gaseous Co(NH2)(chd), name: amido(1,3-cyclohexadiene)cobalt by ωB97M-V without VV10//ωB97X-D3(BJ) (remark: a ground state's spin is unsure) → net dipole moment 1.94 D
gaseous Co(CO)2(NO)(py), py: pyridine by PBE0-D3(BJ) → permanent electric dipole moment 6.50 D, highest occupied molecular orbital eigenvalue, ε$_{HOMO}$ -5.79 eV, theoretical E$_{LUMO}$ − E$_{HOMO}$ 3.96 eV, zero-point correction 301.4 kJ mol⁻¹, standard molar entropy S°_m(298 K) 481 J/(mol K), harmonic wavenumber of the strongest infrared band 2087 cm-1
gaseous In(dmp), dmp: 3-dimethylaminopropyl by PBE0-D3(BJ) → permanent electric dipole moment 3.05 D, highest occupied molecular orbital eigenvalue, ε$_{HOMO}$ -4.66 eV, theoretical E$_{LUMO}$ − E$_{HOMO}$ 3.66 eV, zero-point correction 436.1 kJ mol⁻¹, standard molar entropy S°_m(298 K) 400 J/(mol K), harmonic wavenumber of the strongest infrared band 2987 cm-1
gaseous triplet CuH(SiHCl2)Cl by ωB97X-D3(BJ) (remark: a species has a lower, rearranged form; a species is a high-lying triplet, not what would really form) → net dipole moment 2.13 D
gaseous MoOF3 by PBE0-D3(BJ) → molecular dipole 1.32 D, orbital energy of the HOMO, ε$_{HOMO}$ -7.37 eV, theoretical frontier orbital energy gap 3.67 eV, vibrational zero-point energy 23.7 kJ mol⁻¹, S° at 298 K 350 J/(mol K)
Na–Pt pair (neutral atoms, isolated), sign convention: + for a positive Pt end, state: lowest found by scalar-relativistic r2SCAN → μ(R = 2 Å) -5.44 D, μ(R = 2.2 Å) -5.92 D
gaseous SnH2(NH2Me) by PBE0-D3(BJ) → permanent electric dipole moment 4.68 D, highest occupied molecular orbital eigenvalue, ε$_{HOMO}$ -5.57 eV, theoretical E$_{LUMO}$ − E$_{HOMO}$ 4.57 eV, zero-point correction 207.4 kJ mol⁻¹, standard molar entropy S°_m(298 K) 333 J/(mol K), harmonic wavenumber of the strongest infrared band 1674 cm-1
gaseous SnCl by ωB97X-D3(BJ) → net dipole moment 2.70 D
gaseous MoH(O)(acac)2(OH), acac: acetylacetonate by ωB97X-D3(BJ) → net dipole moment 5.21 D
gaseous S(OH)2 by PBE0-D3(BJ) → permanent electric dipole moment 0.67 D, highest occupied molecular orbital eigenvalue, ε$_{HOMO}$ -6.61 eV, theoretical E$_{LUMO}$ − E$_{HOMO}$ 6.09 eV, zero-point correction 78.0 kJ mol⁻¹, standard molar entropy S°_m(298 K) 269 J/(mol K), harmonic wavenumber of the strongest infrared band 813 cm-1
gaseous WCl2(NMe2)4 by PBE0-D3(BJ) → permanent electric dipole moment 6.36 D, highest occupied molecular orbital eigenvalue, ε$_{HOMO}$ -6.03 eV, theoretical E$_{LUMO}$ − E$_{HOMO}$ 3.54 eV, zero-point correction 873.9 kJ mol⁻¹, standard molar entropy S°_m(298 K) 654 J/(mol K), harmonic wavenumber of the strongest infrared band 992 cm-1
gaseous Ir(allyl)(C2H4)2 by PBE0-D3(BJ) → permanent electric dipole moment 0.58 D, highest occupied molecular orbital eigenvalue, ε$_{HOMO}$ -5.81 eV, theoretical E$_{LUMO}$ − E$_{HOMO}$ 4.98 eV, zero-point correction 473.8 kJ mol⁻¹, standard molar entropy S°_m(298 K) 405 J/(mol K), harmonic wavenumber of the strongest infrared band 1240 cm-1